Computed values

crystal & symmetry & system & functional & result \\
\hline
ZnSe & No. 216 & Se vacancy at the perfect screw dislocation, Burgers vector 1/2⟨110⟩, line along ⟨110⟩, lowest-energy core found, one defect per 16.0 Å of dislocation line & DFT (r2SCAN) & distance from the dislocation core center to the most stable site, q = +2 4.0 Å; excess Voronoi volume, in the undecorated dislocation core, of the lowest-energy site for defect charge +2 -2.4 % \\
C & Fd-3m & C vacancy at the 30° Shockley partial, Burgers vector 1/6⟨112⟩, line along ⟨110⟩, glide plane (111), core structure: glide set, with its core atoms paired along the line, one defect per 10.1 Å of line & DFT (r2SCAN) & distance from the dislocation core center to the most stable site, q = -1 0.9 Å; excess Voronoi volume, in the undecorated dislocation core, of the lowest-energy site for defect charge -1 5.1 % \\